First-principles data

Crystal; Space group; Case; Functional; Result
ScZrFeGe2; C2/m; -; MACE-MPA-0 (machine-learned potential); cell volume per atom 17 Å^3/atom
Cs₃HO₄S; P-43m; +2% [111] uniaxial strain; PBEsol; "reciprocal of the direction-averaged inverse hole effective mass 0.508 m₀; energy difference ΔE with respect to the unstrained lattice 0.635 meV atom⁻¹; σ_uniaxial (tensile > 0) 0.544 GPa"